DFT results

| Crystal | Case | Functional | Remark | Harmonic wavenumber (intensity-weighted mean) [cm-1] |
|---|---|---|---|---|
| clean Ge(100)-p(2×2) with buckled dimers | band of the rock of CH2 bonded to C and N (mixed with the rock of CH3 bonded to C; the lower in wavenumber of 2 such; 4 modes per cell) at the reacting site after the step Hf(NEtMe)4 → Hf(NEtMe)3* + NEtMe*, 1.3 nm² surface cell | PBEsol | another conformer than in r2SCAN+rVV10; the product may have lower forms | 760 |